Calculated properties

crystal & symmetry & functional & total magnetic moment per atom [μB/atom] \\
\hline
MgFeB$_{14}$ & Imma & DFT-r2SCAN & 0.00 \\
Ba3YbRuIrO9 & P63mc & DFT-r2SCAN & 0.00 \\
Hf$_2$CrFe$_3$ & R-3m & DFT-r2SCAN & 0.00 \\
NaCuPu$_2$O$_8$ & P-1 & DFT-r2SCAN & 0.00 \\
Sr6Mg2N & Fm-3m & DFT-r2SCAN & 0.13 \\
HfFe$_4$Ge$_6$ & I-42m & DFT-r2SCAN & 0.00 \\
Zr$_5$AlSn$_2$ & I4/mcm & DFT-r2SCAN & 0.06 \\
CaLa$_4$Y$_2$ & R-3m & DFT-r2SCAN & 0.00 \\
Cs2NaTi3F12 & R-3m & r²SCAN+U & 0.17 \\
Ca2FeIr3Si4 & P-4m2 & DFT-r2SCAN & 0.00 \\
MgMn$_3$Pd$_{12}$ & P4/mmm & DFT-r2SCAN & 0.00 \\
Ti$_6$In$_2$P & P-62m & DFT-r2SCAN & 0.00 \\
FeRu$_2$Ir & Pnma & DFT-r2SCAN & 0.00 \\
Ti$_5$MoPt$_4$ & P4/mmm & DFT-r2SCAN & 0.00 \\
GaVO$_3$ & Pnma & r²SCAN+U & 0.40 \\
Sc$_2$AgSn & P4/mmm & DFT-r2SCAN & 0.00 \\
VSb$_2$Se$_4$ & C2/m & r²SCAN+rVV10 & 0.43 \\
FePO$_4$·H$_2$O & C2/c & r²SCAN+U & 0.00 \\
Hf$_2$MnCo$_2$Al$_5$ & P4/mbm & DFT-r2SCAN & 0.00 \\
Cs$_2$KUCl$_6$ & Fm-3m & r²SCAN+U & 0.30 \\
RbTlNiBr4 & P21/m & r²SCAN+U+rVV10 & 0.00 \\
HfZr$_3$Mn$_8$ & R3m & DFT-r2SCAN & 0.39 \\
CaNiP₄O₁₂ & C2/c & r²SCAN+U & 0.00 \\
NaPaTe2 & R-3m & r²SCAN+rVV10 & 0.00 \\